Calculated properties

PdBaGe3 in Cmcm by r²SCAN -> formation energy -0.56 eV atom⁻¹
NaLi2ICl6 in P1 by r²SCAN+rVV10 -> formation energy -1.34 eV atom⁻¹
V2ThSi2C in P4/mmm by r²SCAN -> formation energy -0.71 eV atom⁻¹
Yb7Co4InGe12 in P4/m by r²SCAN -> formation energy -0.57 eV atom⁻¹
SnAg3Y2Se6 in C2/m by r²SCAN -> formation energy -1.02 eV atom⁻¹
Mn3TlO8 in C2/m by r²SCAN+U -> formation energy -1.27 eV atom⁻¹
CrZnTlF6 in P312 by r²SCAN+U -> formation energy -2.67 eV atom⁻¹
Ga2MnTe3S in P1 by r²SCAN+rVV10 -> formation energy -0.54 eV atom⁻¹